Simulation summary

r2SCAN gives orthorhombic SrIrGa3Al in Pmma, No. 51 a Sr 4d partial density of states at the Fermi level per eV per Sr atom of 0.20, an Ir 5d partial density of states at the Fermi level per eV per Ir atom of 0.23, a Ga 4s partial density of states at the Fermi level per eV per Ga atom of 0.019, a Ga 4p partial density of states at the Fermi level per eV per Ga atom of 0.24 and an Al 3p partial density of states at the Fermi level per eV per Al atom of 0.12.

r2SCAN gives rhombohedral Ag5Zn in R-3c, No. 167 an imaginary part of the interband dielectric function at 3 eV of 1.9 and an imaginary part of the interband dielectric function at 5 eV of 3.8.

r2SCAN gives Y2PtAu3Ga4 in P-4m2 a principal component of the electric field gradient at the yttrium site of 2.67 ×10²¹ V/m² and an electric field gradient asymmetry η at the yttrium nucleus of 0.29.

r2SCAN predicts that orthorhombic ScTaCo2Sb2 in Pmn21, No. 31 has a conduction-band density-of-states effective mass of 3.0 mₑ, a conduction band effective density of states N_c at 300 K of 1.3e+20 cm⁻³, an energy offset of the second conduction band from the first of 0.00 eV, an effective mass of holes of 1.1 mₑ, a hole DOS effective mass of 2.1 mₑ and an effective density of states in the valence band at 300 K of 7.8e+19 cm⁻³.

r2SCAN+rVV10 predicts that Rb2(HTe)(SeH) in Pm has an energy offset between the first and second valence bands of 0.00 eV.

GW (G0W0@r2SCAN) predicts that monoclinic Sr5CaS6 in C2/m, No. 12 has a calculated bandgap of 4.38 eV.

r2SCAN predicts that tetragonal Mg2AgAu3 in P4/mmm, No. 123 has a single-crystal elastic constant C11 of 110 GPa, a single-crystal elastic constant C12 of 95.5 GPa, a single-crystal elastic constant C13 of 98.8 GPa, a single-crystal elastic constant C33 of 111 GPa, a single-crystal elastic constant C44 of 56.5 GPa and a single-crystal elastic constant C66 of 58.2 GPa.

r2SCAN+U predicts that Ni2Mn3Cr(PO4)6 in P1 has an avg. Bader vol. (Ni) of 10.2 Å3, an avg. Bader vol. (Mn) of 6.9 Å3, an avg. Bader vol. (Cr) of 7.5 Å3, an avg. Bader vol. (P) of 2.8 Å3 and an avg. Bader vol. (O) of 14.5 Å3.